DFT results

[rev-vdW-DF2] subsurface H interstitial in TiN(100), H areal density 1.4 nm⁻², energetically preferred site between 2.15 and 4.3 Å deep: vibrational wavenumber of H in the frozen host (lowest of its three modes) = 1227 cm-1, middle of the three vibrational frequencies of H (host atoms fixed) = 1341 cm-1, highest of the three H normal-mode frequencies in a rigid host = 1365 cm-1
[rev-vdW-DF2] TS for inward diffusion of H at Mo(110), H overlayer of 10.7 nm⁻² (6/cell), least-bound adatom between its lowest-energy sites at depth ≤ 2.15 Å and at 2.15–4.3 Å, the rest remaining on the surface: H vib. freq. (fixed host, lower of 2 modes ⊥ to path) = 1243 cm-1, H vibrational frequency (higher of two transverse modes, frozen lattice) = 2029 cm-1